Calculated properties

- Li2SrBr4 (Cmc21, No. 36), (010) face: DFT-r2SCAN surface energy γ 0.13 J/m^2
- Zr3Zn (Pm-3n, No. 223): DFT-r2SCAN enthalpy of formation -0.12 eV per atom